Calculated properties

| Formula | Symmetry | System | Method | Remark | Result | observed |
|---|---|---|---|---|---|---|
| InAl2BSb4 | P3m1, #156 | - | r2SCAN | - | DOS near EF (about ±0.2 eV) 0.058 states/eV per atom | - |
| Co2FeSi | Fm-3m, #225 | - | WC | doubtful | DOS near EF (about ±0.2 eV) 0.897 states/eV per atom; near-EF spin polarization -56.87 % | - |
| Cu2AgSn | Fm-3m, #225 | [110]–[001] shear strain: +4.5% | PBEsol | - | DOS near EF (about ±0.2 eV) 0.215 states/eV per atom; mean carrier speed at the Fermi energy 12.28 10⁵ m/s; energy difference ΔE with respect to the unstrained lattice 6.078 meV per atom; shear stress τ 2.807 GPa | - |
| Sr2HfRuO6 | P4/mmm, #123 | - | PBE | - | DOS near EF (about ±0.2 eV) 0.480 states/eV per atom | - |
| Pd4GeSi3 | Pm | +2.4% biaxial strain in the (001) plane | LAK | - | DOS near EF (about ±0.2 eV) 0.218 states/eV per atom | - |
| WMo2 | Fmmm, #69 | in the NbMo2 lattice | r2SCAN | - | DOS near EF (about ±0.2 eV) 0.524 states/eV per atom; mean carrier speed at the Fermi energy 7.239 10⁵ m/s | - |
| ZrVSi2 | Pmc21, #26 | - | PBEsol | - | DOS near EF (about ±0.2 eV) 0.675 states/eV per atom | - |
| rocksalt scandium monosulphide | Fm-3m, #225 | (001)-plane biaxial strain: +2% | WC | - | DOS near EF (about ±0.2 eV) 0.533 states/eV per atom; mean carrier speed at the Fermi energy 7.171 10⁵ m/s; energy difference ΔE with respect to the unstrained lattice 11.85 meV per atom; mean in-plane stress (negative in compression) 5.120 GPa | - |
| AlB2P2As | P3m1, #156 | - | PBEsol | - | DOS near EF (about ±0.2 eV) 0.226 states/eV per atom | - |
| MoReSe4 | P-6m2, #187 | - | PBE | - | DOS near EF (about ±0.2 eV) 0.613 states/eV per atom | - |
| anti-rutile dititanium nitride | - | - | SCAN | - | DOS near EF (about ±0.2 eV) 0.462 states/eV per atom | - |
| TiCo2Ni | P4/mmm, #123 | - | PBEsol | - | DOS near EF (about ±0.2 eV) 0.945 states/eV per atom; mean carrier speed at the Fermi energy 2.384 10⁵ m/s; near-EF spin polarization -51.84 %; largest single-site spin moment (m_max) 0.874 μB | - |
| rhombohedral elemental antimony | - | (0001)-plane biaxial strain: +2% | PBEsol | doubtful | DOS near EF (about ±0.2 eV) 0.097 states/eV per atom | - |
| RePt9 | P-6m2 | - | LDA | - | DOS near EF (about ±0.2 eV) 1.484 states/eV per atom | - |
| MnO (manganous oxide) | P42/mmc, #131 | - | PBEsol | not the ground state | DOS near EF (about ±0.2 eV) 0.532 states/eV per atom; mean carrier speed at the Fermi energy 2.623 10⁵ m/s; near-EF spin polarization -21.97 %; largest single-site spin moment (m_max) 3.123 μB | MnO (Fm-3m): ordered moment 4.892 μB (for Mn, bulk) |
| In3Ga | Cmmm, #65 | (100)-plane biaxial strain: -3% | PBE | - | DOS near EF (about ±0.2 eV) 0.433 states/eV per atom | - |
| AsGaAlSb3 | Imm2, #44 | - | SCAN | - | DOS near EF (about ±0.2 eV) 0.235 states/eV per atom | - |
| TiReSe4 | P-6m2 | - | LDA | - | DOS near EF (about ±0.2 eV) 0.713 states/eV per atom | - |
| ZnGeSi2N4 | I-4, #82 | [001] axis strained uniaxially by -2% | PBEsol | doubtful | DOS near EF (about ±0.2 eV) 0.075 states/eV per atom | - |
| HfVNbN3 | Imm2, #44 | at 16 GPa | PBEsol | - | DOS near EF (about ±0.2 eV) 0.472 states/eV per atom | - |
| Ti3Pd3GeSi2 | P-62m, #189 | at 12 GPa | LDA | - | DOS near EF (about ±0.2 eV) 0.509 states/eV per atom | - |
| CeZrNi4 | F-43m, #216 | (001)-plane biaxial strain: -3% | PBE | - | DOS near EF (about ±0.2 eV) 1.437 states/eV per atom | - |
| Au3In2 | C2/m, #12 | in the Au3Cd2 lattice | PBEsol | - | DOS near EF (about ±0.2 eV) 0.385 states/eV per atom | - |
| La2CoAlO6 | P4/mmm, #123 | - | PBE | - | DOS near EF (about ±0.2 eV) 0.346 states/eV per atom; near-EF spin polarization -73.50 % | - |